First-principles data

## WMoP2As2 (space group Cm)
rSCAN results
ΔE_f: -0.30 eV per atom

## Sn2SiGe (space group P2/m), 1 + 1 superlattice
DFT-r2SCAN results
ΔE_f: 0.19 eV per atom

## yttrium niobate (YNbO4) (space group P2/c)
DFT-PBE results
remark: doubtful: it includes the strain energy of another functional's geometry
ΔE_f: -3.16 eV per atom

## HfZrCN (space group P3m1), 3/3 SL
DFT-PBE results
ΔE_f: -1.23 eV per atom

## PrSbTe (space group P4/nmm)
DFT-r2SCAN results
remark: doubtful: the cell isn't fully relaxed
ΔE_f: -1.49 eV per atom

## SnPb3Te4 (space group R3m)
DFT-PBEsol results
ΔE_f: -0.35 eV per atom

## Mo2SSe2Te (space group Pm)
DFT-r2SCAN results
remark: doubtful: it includes the strain energy of another functional's geometry
ΔE_f: -0.68 eV per atom

## Ag4TiS4 (space group I-42m)
DFT-PBEsol results
ΔE_f: -0.48 eV per atom